Ga<sub>2</sub>SrTe<sub>4</sub> (space group #97) / r²SCAN / enthalpy of formation -0.88 eV/atom